Calculated properties

We ran RPBE on Al3GaIn2N6 in P31m (uniaxially strained by -1.2% along [0001]) and found that its electron band mass is 0.19 m0.